DFT results

compound, case, functional, length of the breaking Ru-C bond in the transition state [Å], "imaginary frequency of the transition state (magnitude, rigid slab) [1/cm]", Bader charge on the adsorbate in the transition state (net) [e], ZPE difference between transition state and initial state [eV]
reaction Ru(PhEt)(chd)* → Ru(chd)* + PhEt* on Ru(0001) precovered with 3.8 NH per nm², "1.59 nm² cell, PhEt: ethylbenzene, chd: 1,3-cyclohexadiene", rev-vdW-DF2, 2.24, 50, -0.41, -0.09
the reaction Ru(dmbd)(CO)3* → Ru(CO)3* + dmbd* on Al-terminated RuAl(100) precovered with 1.2 dmbd per nm², "1.61 nm² cell, dmbd: 2,3-dimethylbutadiene", rev-vdW-DF2, 2.63, 123, -1.76, -0.05